First-principles data

Task: estimate the CHGNet 0.3.0 (machine-learned potential) result for orthorhombic MoTa4Zr (space group Amm2) (biaxial ε_∥ = +3%, (010) plane).
Answer: cell volume per atom 18.9 Å³/atom

Task: estimate the r²SCAN+rVV10 result for rhombohedral CCl6OTl4 (space group R3m).
Answer: harmonic average of the effective mass of holes over crystal directions 1.127 mₑ